Calculated properties

intergranular diffusion of boron along the Σ3(112)[1-10] symmetrical tilt boundary of bcc tungsten by r2SCAN (remark: this method missed its lab check) → E_seg relative to the most stable bulk W site (negative = bound) -1.69 eV